Calculated properties

ωB97M-V/SMD//B3LYP-D4 gives silicon–oxygen bond rupture by the combined action of HF and H₃PO₄ in water for the Si(CH₃)₂(OH)–OSiH₃ cluster representing a low-k organosilicate (associative mechanism, 3 additional explicit waters, preformed etchant complex at 1 mol/L) (remark: this method missed its lab check) a gas-phase electronic contribution to the activation free energy at 25 °C of -34.0 kJ mol⁻¹, an implicit-solvent correction to the activation free energy at 25 °C of 48.3 kJ mol⁻¹, a contribution of the zero-point energy change to the free energy of activation at 25 °C of 3.7 kJ mol⁻¹, a thermal correction to ΔH‡ at 25 °C (ZPE not included) of -1.8 kJ mol⁻¹ and a ΔG‡ − ΔH‡ at 25 °C (entropic term, −TΔS‡) of 58.0 kJ mol⁻¹.
r2SCAN+rVV10//rev-vdW-DF2 predicts that Rh(hfac)(CO)₂* → Rh(hfac)(CO)* + CO* on Rh(211) with 11.2 B atoms nm⁻² preadsorbed (1.78 nm² cell, hfac: hexafluoroacetylacetonate) (remark: the same calculation in rev-vdW-DF2 missed its lab check on clean surfaces' barriers; the slab's lower magnetic state isn't used) has an activation energy (E_a) relative to the adsorbed reactant state of 0.16 eV and a transition-state energy relative to the gas-phase reactant of -3.80 eV.
a mean-field microkinetic model on rev-vdW-DF2 (worse than guessing on published processes) predicts that the Ir(C₂H₄)₂(acac)/HCOOH thermal ALD process for Ir on Ir(100) (doses: 10 Pa for 2 s then 100 Pa for 10 s, with 5 s purges, acac: acetylacetonate) (remark: this model missed its lab check; the precursor already loosens a ligand as it lands; the model has no sink for the precursor's carbon, so any that stays limits growth; self-limited growth, with solid C favoured) has a net areal density of Ir atoms added per cycle at 300 °C of 1.1 atoms/nm².
transition-state theory on r2SCAN+rVV10 gives the reaction O-H* + O-B(NMe2)2* → (O)2B(NMe2)* + HNMe2 (later ligand exchange; following O-H* + B(NMe2)3 → O-B(NMe2)2* + HNMe2; the grafted B is bonded to one O of the surface) on a-SiO₂ (4.1 OH/nm²) (cell area 1.45 nm²) (remark: this method missed its lab check on barriers; one patch of a glass that a learned potential made) a log₁₀ k at 100 °C (barrier crossing, k in s⁻¹) of 4.5, a log₁₀ k at 200 °C (barrier crossing, k in s⁻¹) of 6.2, a log₁₀ k at 300 °C (barrier crossing, k in s⁻¹) of 7.3 and a log₁₀ k at 400 °C (barrier crossing, k in s⁻¹) of 8.1.
transition-state theory with Eckart tunneling on ωB97M-V//ωB97X-D3(BJ) gives the reaction of WO(OH)₃F with H₂O to form WO(OH)₄ and HF in the gas phase (remark: this method missed its lab check on rates) a high-pressure-limit log₁₀(reaction efficiency per collision) at 100 °C of -7.2, a high-pressure-limit log₁₀(reaction efficiency per collision) at 200 °C of -6.5, a high-pressure-limit log₁₀(reaction efficiency per collision) at 300 °C of -6.2 and a high-pressure-limit log₁₀(reaction efficiency per collision) at 400 °C of -6.0.
rev-vdW-DF2 predicts that Pt_Al in NiAl(100) (Al-terminated, top-plane site) has a vertical position of Pt above the clean surface's outermost atoms of 0.05 Å, an off-center displacement of Pt of 0.05 Å, a minimum Pt–Al interatomic distance of 2.64 Å, a minimum Pt–Ni interatomic distance of 2.65 Å, a q_Bader(Pt) of -1.66 e and a max. host atom displacement of 0.24 Å.
r2SCAN gives an O atom (bonded to 4 In; 3.17 Å from the defect) at interstitial H (charge +1; as a hydroxyl; nearest metals Zn at 2.5 Å, In at 2.6 Å, In at 2.6 Å, In at 3.3 Å and Zn at 3.4 Å) in a-InGaZnO (In:Ga:Zn = 4:1:1) (remark: such values missed their lab check; a learned potential made the glass) a C_Q(¹⁷O) of -1.55 MHz and a η_Q of 0.77.
r2SCAN ΔSCF on HSE06 geometries gives an O atom (bonded to 3 Al at 1.80 to 1.84 Å; 3.0 Å from the defect's centre; 1.8 Å into the amorphous Al2O3 from the interface) at an As dangling bond (backed by one Al, one Ga and one In) with O in place of the As (charge 0; 0.7 Å into the In0.5Ga0.5As from the interface) in a stack of Al₂O₃ on the As-terminated In₀.₅Ga₀.₅As(001) surface (remark: atoms' shifts narrowly missed their lab check; one small model of the interface; the alloy is an ordered stand-in) a ΔBE (O 1s, same atom, with defect minus without) of -0.31 eV.
DD-PBE0 on HSE06 geometries predicts that the complex formed by B on the Mg site and Ga on the Mg site in rock-salt MgO (charge +1, spin 1/2, about Cs symmetry, nucleus: B with 3 O at 1.53 Å and 3 Mg at 2.53 Å, part of the defect and with the most spin) (remark: this charge is never the stable one) has a ¹¹B Fermi contact term A_iso of 659 MHz, an axial part b of the boron-11 hyperfine tensor (where A∥ = a + 2b) of 39.0 MHz, a C_Q(¹¹B) of -1.56 MHz and an atomic spin population (Voronoi partitioning) of 0.672 electrons.
PW6B95-D3(BJ)//ωB97X-D3(BJ) gives the gas-phase oxidative addition Rh(Me-amd)(CO) + H2S → RhH(Me-amd)(SH)(CO) (Me-amd: N,N'-dimethylacetamidinate) (remark: the same calculation in ωB97M-V missed its lab check on transition metals' reaction enthalpies) a molar reaction enthalpy Δ_rH at T = 298 K of -116.2 kJ mol⁻¹.
DD-RSH-CAM gives an O interstitial in Bi₃SbTe₆ (space group R-3m) (ordered alloy) (remark: a charge may not be stable; a lower state may be missing; this method missed its lab check) a maximum stable charge state of 0.00 e and a lowest thermodynamically stable charge state of -2 e.
CCSD(T)//ωB97X-D3(BJ) gives the reaction of RuCl₄ with HBr to form RuBrCl₃ and HCl in the gas phase (remark: the same calculation in ωB97M-V missed its lab check on transition metals' reaction enthalpies; a ground state's spin is unsure) a molar reaction enthalpy Δ_rH at T = 298 K of -23.7 kJ mol⁻¹.